[r²SCAN] intermetallic SrNiSn2 in Cmcm, no. 63: formation energy = -0.52 eV atom⁻¹
[r²SCAN+rVV10] intermetallic Rb2KBi in P6_3/mmc, no. 194: electron effective mass = 0.12 m0
[r²SCAN] Nb4Ir5Ga in Pmmm: 4d-projected local density of states at the Fermi level per eV per niobium atom = 0.92, 5d-projected local density of states at the Fermi level per eV per iridium atom = 0.40, 4s-projected local density of states at the Fermi level per eV per gallium atom = 0.023, 4p-projected local density of states at the Fermi level per eV per gallium atom = 0.22
[r²SCAN] intermetallic MgPt3Zn2 in Cmmm, no. 65: zz component of the Mg electric-field-gradient tensor in its principal axis system = -0.76 ×10²¹ V/m², electric field gradient asymmetry η at the magnesium nucleus = 0.08, Mg NQCC (absolute value) = 3.65 MHz, highest-frequency Mg NQR line = 1.09 MHz